| Formula | Symmetry | Theory | Remark | Energy of mixing from VI2 and VBr2 in the P-3m1 structure [meV/atom] |
|---|---|---|---|---|
| ordered VI0.25Br1.75 | P3m1, no. 156 | DFT-LDA | not the ground state; doubtful: it includes the strain energy of another functional's geometry | 7.169 |